compound; symmetry; functional; mean distance from the Ta site to its 14 nearest neighbours [Å]
Ta₂W₃; C2/m, #12; PBEsol; 2.963
Ta₃Mo₄; C2/m, #12; r2SCAN; 2.972